Simulation summary

When GaInTe2 (P-3m1, trigonal) is calculated with PET-OMat-S+D3(BJ) (machine-learned potential), the minimum optical phonon frequency ω_min at the Γ point (imaginary modes negative) is 18.58 cm^-1.